- Y$_{3}$N$_{2}$ (#166): DFT-LDA formation energy per atom -1.66 eV atom⁻¹
- CoFe$_{2}$Si (#225): DFT-LDA (remark: doubtful: it includes the strain energy of another functional's geometry) formation energy per atom -0.32 eV atom⁻¹
- LiBa$_{2}$CuO$_{4}$ (#123): GGA-PBEsol formation energy per atom -1.93 eV atom⁻¹
- NbWS$_{2}$Se$_{2}$ (#164): r²SCAN+D3(BJ) formation energy per atom -0.95 eV atom⁻¹
- Sc$_{2}$ZnS (#63): PET-OMat-S (machine-learned potential) formation energy per atom -1.11 eV atom⁻¹
- Sr$_{2}$W$_{2}$N$_{5}$ (#12): PET-OMAD-S (machine-learned potential) formation energy per atom -0.89 eV atom⁻¹
- CoCuAs (#216): WC formation energy per atom 0.06 eV atom⁻¹
- Cr$_{4}$RuIr$_{4}$ (#44): MACE-MPA-0 (machine-learned potential) formation energy per atom -0.08 eV atom⁻¹